Computed values

CeHf7O16 (P-1), (11-3) surface, ending in 4 O over 4 O and 3 O by r2SCAN => E_surf 1.16 J/m2
akimotoite (MgSiO3) (R-3), P on Si's site by r²SCAN with HSE06 band edges => (+/-) level relative to the valence band maximum 5.99 eV, (+/-) level's depth below the conduction band minimum 2.14 eV
HfZr3O8 (P-1), (10-2) surface, ending in 4 O over 2 O by r2SCAN => E_SS − E_V (filled surface states) 0.18 eV, mean in-plane tensile surface stress 0.2 N/m
Ruddlesden-Popper SrLa₂Al₂O₇ (No. 139), O vacancy (V_{O}), on the 2b lattice site at 0, 0, 0.5 by r²SCAN with HSE06 band edges (remark: further charges may be stable) => (2+/+) level relative to the valence band maximum 3.64 eV, (2+/+) level's depth below the conduction band minimum 0.74 eV, (+/0) level relative to the valence band maximum 4.19 eV, (+/0) level's depth below the conduction band minimum 0.19 eV
LiLa₄CuO₈ (131) (No. 65), outermost layer a half layer of O, subsurface 2 La by r2SCAN => mean in-plane tensile surface stress -0.4 N/m
monoclinic Sr₂ScSbO₆ (010), outermost layer 2 O, subsurface Sr₂ScSbO₂ by r2SCAN => E_surf 1.51 J/m2
YTeO₃(NO₃) (No. 64) by HSE06 => calculated band gap of the monolayer 4.74 eV
SrSiO3 (P212121), (010) surface, ending in O over O, from the bulk band edges by HSE06 => conduction band minimum below the vacuum level 2.38 eV
MgHgCd2S4 (I-42m), Cd on Hg's site, in the growth that favours it most by r²SCAN+rVV10 with HSE06 band edges => formation energy E_f of the defect with charge 0 for a Fermi level at the top of the valence band -0.10 eV
high-BaSi₂O₅, substitutional Cr on the Si site (Cr_{Si}), site (0.07, 0.11, 0.77), multiplicity 8, Wyckoff letter f by r²SCAN with HSE06 band edges => (2+/+) level relative to the valence band maximum 0.78 eV, (2+/+) level's depth below the conduction band minimum 5.79 eV, (+/0) level relative to the valence band maximum 2.09 eV, (+/0) level's depth below the conduction band minimum 4.48 eV, (0/-) level relative to the valence band maximum 4.38 eV, (0/-) level's depth below the conduction band minimum 2.20 eV
BiS₂ (311) (No. 12), outermost layer S, subsurface S and Bi by r²SCAN+rVV10 => mean in-plane tensile surface stress 0.0 N/m
RbAuSe (No. 63), substitutional N on the Se site (N_{Se}) by r²SCAN+rVV10 with HSE06 band edges => FWHM at 300 K of the luminescence from hole capture by a centre of charge -1 0.30 eV